First-principles data

| crystal | method | hole barrier from the first layer into the second [eV] | calculated first layer's gap [eV] | calculated second layer's gap [eV] |
|---|---|---|---|---|
| Zn0.5Mg0.5Se0.5Te0.5/InP on InP(110) | HSE06+SOC | -0.221 | 2.349 | 1.384 |